DFT results

When a C–C defect pair (C(Si)–C(N)) in β-Si3N4 (charge 0, spin 1/2, on the N site with 3 Si at a mean 1.73 Å, about Cs symmetry, nucleus: N with 1 C at 1.53 Å and 2 Si at 1.77 Å, 2.51 Å from the atom with the most spin, mean of 2 alike) is calculated with r2SCAN on HSE06 geometries (remark: the sign means little, as η is near 1), the ¹⁴N nuclear quadrupole coupling constant is -3.96 MHz.